The etch step (*Si)2SiF2 + HCl(g) → (*Si)SiClF2 + *SiH (HCl breaking the Si-Si back bond; once the site has reacted with 1 F2) on silicon (100) surface in the 2×1 reconstruction with one fluorine atom at each end of every dimer (lateral cell size: 1.18 nm²) was studied in HSE06-D3(BJ)//r2SCAN+rVV10 with a ωB97M-V cluster correction (remark: r2SCAN+rVV10 missed its lab check on barriers), where its E$_a$ (from the adsorbed state) equals 2.06 eV, its barrier height relative to the separated reactants equals 1.87 eV, its activation energy of the reverse reaction equals 2.70 eV and its overall forward barrier (maximum energy rise between any two states in reaction order) equals 2.06 eV.
The reaction C2H3O2* + H2 → AcOH + H* at a full inhibitor layer of acetic acid (bound by AcOH + OH* → C2H3O2* + H2O; 3.4 per nm²) on amorphous SiO2 with 4.1 OH per nm² (1.45 nm² cell) was studied in HSE06-D3(BJ)//r2SCAN+rVV10 (remark: r2SCAN+rVV10 missed its lab check on layers' densities and losses; one patch of a glass that a learned potential made; the slab has a lower form), where its activation barrier relative to the adsorbed state equals 1.72 eV, its TS energy relative to separated reactants equals 1.60 eV, its ΔE$_{rxn}$ (separated reactants → adsorbed products) equals 0.54 eV, its reaction energy between isolated reactants and isolated products equals 1.04 eV and its energy required to desorb the gaseous product equals 0.50 eV.